{"compound": "gaseous Hf(OMe)3(SMe)", "system": "name: (methanethiolato)trimethoxohafnium", "method": "ωB97M-V//ωB97X-D3(BJ)", "S 3p character of the orbital vacated on vertical ionization [%]": 82, "O 2p character of the orbital vacated on vertical ionization [%]": 5, "H 1s character of the orbital vacated on vertical ionization [%]": 5, "Hf 5d character of the orbital vacated on vertical ionization [%]": 5, "r_rms of the orbital vacated on vertical ionisation [Å]": 1.6}
{"compound": "GaN", "system": "Ni_{i} defect, charge +2, spin 1, about C3v symmetry, nucleus: Ga with 4 N at 1.93 to 2.01 Å, 3.93 Å from the atom with the most spin, mean of 3 alike", "method": "PBEsol on HSE06 geometries", "remark": "the isotropic part lacks core polarization", "Fermi contact term for ⁶⁹Ga [MHz]": 9.67, "Ga-69 dipolar hyperfine constant A_dip (A∥ = A_iso + 2A_dip) [MHz]": 2.11}
{"compound": "amorphous InGaZnO4 of low density (4.75 g/cm³)", "system": "O atom (neighbours Zn at 1.92 Å (which has 4 O), In at 2.09 Å (4 O), In at 2.45 Å (6 O), In at 2.48 Å (5 O); 2.73 Å from the defect) at an O vacancy (charge +2; the missing O was bonded to 2 In and 1 Zn; nearest metals In at 2.2 Å, Zn at 2.3 Å, In at 2.4 Å, Ga at 3.2 Å and In at 3.5 Å)", "method": "HSE06 ΔSCF on r²SCAN geometries", "remark": "not checked against measurements; a learned potential made the glass; includes a lasting rearrangement of the glass; without the cell's charged background, about 0.2 eV higher per unit of positive charge", "O 1s chemical shift in binding energy, referenced to the average of all O sites in the defect-free film [eV]": 0.05}
{"compound": "Si(100)-2×1 surface saturated with H–Si–Si–OH dimers, all oriented the same way within a row", "system": "C atom (in C4H8O; bonded to 3 H and C) of reacted butanal (inserted into a surface Si-Si bond), surface coverage 0.85 nm⁻²", "method": "r²SCAN+rVV10", "remark": "other products may be lower", "r(C-H) [Å]": 1.09, "interatomic distance between bonded C atoms [Å]": 1.52, "z − z(top heavy atom of the adsorbate-free surface) [Å]": 2.6}
{"compound": "θ-Al2O3", "space_group": "C2/m", "system": "interstitial H next to interstitial H, in its lowest form at each charge", "method": "HSE06", "remark": "the pair may not be bound; not checked against measurements", "V_rel (q = +2, E_F = VBM) [Å³]": 5.6, "ΔV_rel (q = +2, E_F = E_C) [Å³]": 20.1, "slope of defect formation energy vs. (001) biaxial tensile strain, charge state +2, Fermi level at VBM [meV/%]": -142, "strain sensitivity of the charged-state formation energy at the VBM, q = +2, uniaxial tensile stress along [100], signed per unit tensile strain [meV/%]": -61}
{"compound": "an isolated pair of neutral He and Sn atoms", "system": "lowest electronic state found, spin-unrestricted", "method": "scalar-relativistic r²SCAN", "twice the total spin projection (2S_z) at 0.35 Å": 2, "twice the total spin projection (2S_z) at 0.4 Å": 2, "twice the total spin projection (2S_z) at 0.45 Å": 2, "twice the total spin projection (2S_z) at 0.5 Å": 2, "twice the total spin projection (2S_z) at 0.6 Å": 2, "twice the total spin projection (2S_z) at 0.7 Å": 2}
{"compound": "amorphous 1:2:1 indium-gallium-zinc oxide", "system": "Zn atom (bonded to 5 O at 1.90 to 2.30 Å), quenched structure 2, no defects", "method": "r²SCAN with semicore states", "remark": "such values missed their lab check; a learned potential made the glass", "⁶⁷Zn quadrupole coupling constant (C_Q) [MHz]": -28.6}
{"compound": "B-for-Si substitution at the (211) twin boundary in C11b MoSi2", "system": "0.85 nm² per solute atom", "method": "PBEsol", "remark": "not checked against measurements", "energy of the solute at its most stable segregation site minus that on a substitutional site in bulk MoSi2 [eV]": -1.06}
{"compound": "pristine RuAl (110) facet", "system": "Si atom (in SiH; bonded to H, and to 2 Ru of the surface; one of 2 alike) of reacted Si2H6 (split into 2 × SiH (on Ru) and 4 × H (on Ru)), surface coverage 1.00 nm⁻²", "method": "PBEsol ΔSCF on r²SCAN+rVV10 geometries", "remark": "not checked against measurements; other products may be lower", "Si 2p3/2 core-level shift (CLS) referenced to Si with 3 H and one Si as neighbors in the free Si2H6 molecule, with the surface's pre-adsorption work function added [eV]": -2.52}
{"compound": "HF-mediated Si–N bond cleavage in the Si(NH2)2F-NHSiH3 cluster model of SiN_x in water", "system": "with 6 extra explicit water molecules and 1 M etchant, via an associative route", "method": "ωB97M-V/SMD//B3LYP-D4", "remark": "this method missed its lab check", "ΔG_RC relative to isolated reactants (T = 25 °C) [kJ/mol]": 12.3, "activation free energy from the separated reactants to the first transition state (Si–F bond formation) at 25 °C [kJ/mol]": 21.3, "Gibbs free energy at 25 °C of adduct intermediate Int1 referenced to the infinitely separated reactants [kJ/mol]": -40.2, "G(TS2) − ΣG(isolated reactants) for the Si–O bond-forming step at 25 °C [kJ/mol]": 7.9, "G_rel of intermediate 2 (adduct, 25 °C, reference: reactants at infinite separation) [kJ/mol]": -4.7, "Gibbs energy of the third reaction intermediate (adduct) minus the summed Gibbs energies of the individual reactants at 25 °C [kJ/mol]": -18.2}
{"compound": "a free-standing (010) film of 8 cation layers cut from non-polar orthorhombic (Pbcn) ZrO2", "system": "indexed on a 5.0 × 5.6 × 5.2 Å cell, bare", "method": "r²SCAN on r²SCAN+rVV10 geometries", "remark": "not checked against measurements", "total energy of the corresponding bulk phase relative to the bulk m-phase (P21/c) [meV per cation]": 125.9}
{"compound": "Ir(111), with a quarter layer of O in fcc hollows (2×2)", "system": "band of the symmetric Ir-O stretch of O bonded to three Ir (4 modes per cell), slab model with a cell area of 1.0 nm²", "method": "r²SCAN+rVV10", "average length of the bonds undergoing the stretching vibration [Å]": 2.036, "longitudinal Cartesian force constant between the bonded atoms [eV/Å²]": 9.2}
{"compound": "molybdenite (MoS2)", "space_group": "P6_3/mmc", "system": "W_{Mo} defect", "method": "HSE06", "remark": "a further charge may be stable", "only thermodynamically stable charge state [e]": 0.00}
{"compound": "clean W(110)", "system": "reaction C3H7Si* → C3H7* + Si* at a full inhibitor layer of trichloro(propyl)silane (bound by Si(nPr)Cl3 → SiC3H7* + 3 Cl*; 1.3 per nm²), 1.48 nm² periodic slab model", "method": "transition-state theory on rev-vdW-DF2//r²SCAN+rVV10", "remark": "r2SCAN+rVV10 missed its lab check on layers' densities and losses", "k_B T² d ln k_fwd/dT at 250 °C [eV]": 1.41, "lg(k_forward/s⁻¹) at 250 °C": -0.3, "log10 of the forward rate per site in s⁻¹ at 250 °C, ignoring the reverse reaction": -0.3}
{"compound": "amorphous C96H54 (a-C:H, [H] = 36 at.%)", "system": "reaction C=C + HF → C(F)-CH of one molecule with one C=C bond, at one 1.32 Å bond picked as typical, with the attacked C bonded to 3 C, and the double bond's other C to 3 C at angles of 116° and 126° to the bond", "method": "PBE0-D3(BJ) on r²SCAN+rVV10 geometries", "remark": "the same calculation in r2SCAN+rVV10 missed its lab check on reaction energies; the glass is a bond-switching model", "net reaction energy E_rxn (reference: molecule in vacuum and empty glass matrix, negative values favorable) [eV]": 0.55}
{"compound": "one silver atom on a suspended hexagonal BN single layer containing a double vacancy", "method": "r²SCAN+rVV10", "remark": "this method missed its lab check", "E_b at the lowest-energy site, relative to the free atom (positive = bound) [eV]": 4.49, "transition-state energy for penetration relative to the free atom [eV]": -4.37, "E_f at the lowest-energy site (μ_Ag = bulk Ag) [eV]": -1.32, "formation energy of the pass-through transition state, referenced to bulk Ag [eV]": -1.21, "energy relative to an adatom on the pristine sheet at its deepest site [eV]": -4.19, "energy change from an adatom on the pristine sheet to the transition state for crossing the sheet [eV]": -4.08}